First-principles data

formula & system & theory & Bader charge of the reacting La atom in the activated complex [e] & Bader charge of the reacting F atom in the activated complex [e] & Bader charge of the reacting Ga atom in the activated complex [e] & Bader charge of the reacting C atom in the activated complex [e] \\
\hline
LaF3(0001) & ligand transfer F* + Ga(CH3)3 → CH3* + GaF(CH3)2, which hands CH3 to a top La atom (originally bonded to 9 F), 1.33 nm² cell & r2SCAN+rVV10 & 2.29 & -0.80 & 1.48 & -0.42 \\